DFT results

Formula & Case & Theory & Remark & Energy of the initial state with respect to the neutral dangling bond plus free H$_2$ [eV] & E$_{TS}$ − E(DB⁰) − E(H$_2$, gas) [eV] & ΔE$_{rxn}$ (separated reactants → separated products) [eV] \\
\hline
Si•(O₂Si) dangling bond near the Si(001)/SiO$_2$ boundary in interface model 2 & 0.9 Å into the amorphous SiO2 from interface 1, total charge 0, reaction: Si• + H2 → Si-H + H & DFT (r2SCAN) & one path at one site in one model; the same calculation in HSE06 missed its lab check & -0.03 & 0.85 & 0.92 \\